Simulation summary

Calculations on La₄Ni₈AgPdSb₆ (I-42m) with BEEF-vdW (remark: doubtful: it includes the strain energy of another functional's geometry) yield an enthalpy of formation of -0.64 eV/atom.